a free-standing (112) slab of tetragonal (P42/nmc) Hf0.5Zr0.5O2 with 8 cation layers (1 peroxo-type O adatom(s) per 37 Å² surface cell on each side, layer-by-layer Hf/Zr ordering, indices of the 3.6 × 3.6 × 5.2 Å bulk cell) was studied in one-shot HSE06 on r2SCAN+rVV10 orbitals and geometries (remark: not checked against measurements; the k-mesh can miss a band edge), where its average ionization potential of the two surfaces equals 7.68 eV, its mean electron affinity of the two faces equals 2.24 eV and its computed energy gap (counting any surface states) equals 5.4 eV.
A complex of a Si atom occupying a Ga lattice site and a F interstitial defect in wurtzite gallium(III) nitride (space group P63mc) (charge 0, atom: Si with 1 F at 1.79 Å and 4 N at 1.83 to 1.85 Å, part of the defect) was studied in r2SCAN meta-GGA, where its QTAIM atomic charge of Si in the ground state equals 3.05 e.